Crystal, System, Functional, Remark, "Zn 2p3/2 binding energy (referenced to the vacuum level of the adsorbate-free surface, calibrated to one measured line) [eV]"
"hydroxylated wurtzite ZnO(0001), with 5.6 bridging OH per nm²", "surface Zn atom (bonded to 3 O, and to F of the adsorbate; 1.2 Å below the adsorbate-free surface's top heavy atom) beside reacted NF3 (split into NO (with O from the slab, on O) and 3 × F (on Zn)), coverage 0.92 per nm²", r2SCAN ΔSCF on r2SCAN+rVV10 geometries, "its lab check passed, but had no case like this; the slab has an unscreened polarization field; the slab's own field lowers the top's lines by roughly 0.2 eV against the substrate's; its calibration, in a metal, may not carry over; other products may be lower", 1024.27